{"formula": "3R-Ta2CS2", "sg": "R-3m", "case": "r2SCAN structure", "xc": "HSE06", "remark": "without dispersion, so weakly bound layers or chains may lie too far apart", "ρ₀λ product along a (constant mean free path approximation) [×10⁻¹⁶ Ω m²]": 13.4, "(ρ₀λ)_c, constant mean free path [×10⁻¹⁶ Ω m²]": 360, "resistivity-mean free path product ρλ in the constant-λ approximation (from the orientationally averaged conductivity) [×10⁻¹⁶ Ω m²]": 19.7}
{"formula": "nickeline (nickel arsenide)", "xc": "r2SCAN", "remark": "not checked against measurements; the lattice has imaginary phonons at 295 K in one or more functionals", "ρ₀λ product along a (constant mean free path approximation) [×10⁻¹⁶ Ω m²]": 8.88, "(ρ₀λ)_c, constant mean free path [×10⁻¹⁶ Ω m²]": 7.81, "orientation-averaged ρ₀λ figure of merit in the constant-mean-free-path approximation [×10⁻¹⁶ Ω m²]": 8.49}